GGA-PBEsol gives tetragonal ScCuTe$_2$ [#113] a softest optical mode frequency at q = 0 (negative if unstable) of 56.62 cm⁻¹.

SevenNet-0 (machine-learned potential) gives HfNbMo2 [Fm-3m] a softest optical mode frequency at q = 0 (negative if unstable) of 28.37 cm⁻¹.